Simulation summary

According to r²SCAN, Al3 In1 O10 P2 (space group P1, triclinic) has an average distance from Al to its 5 nearest neighbors of 1.916 angstrom.